Mg2Pb3S3Se2 in R-3m was studied in PET-MAD-S 1.6 (machine-learned potential), where its lowest optical phonon frequency at Γ (imaginary shown as negative) equals 33.99 cm^-1.
Within MACE-MPA-0+D3(BJ) (machine-learned potential), MgCd3O4 in P-43m (+0.75% uniaxial strain along [110]) is found to have a lowest optical phonon frequency at Γ (imaginary shown as negative) of 72.12 cm^-1.